RhPCl2, tellurium replacing phosphorus in a sheet, 1 in 9 | HSE03 (remark: doubtful) | EA: 5.25 eV